DFT results

Within hybrid DFT (HSE06), the barium strontium gold oxide Ba<sub>4</sub>SrAu<sub>2</sub>O<sub>8</sub> (I4/mmm) (remark: doubtful: the cell and its end members may not have kept one structure) is found to have an E<sub>mix</sub> (ref. Ba<sub>5</sub>Au<sub>2</sub>O<sub>8</sub> and Sr<sub>5</sub>Au<sub>2</sub>O<sub>8</sub>, both I4/mmm) of 32.91 meV per atom.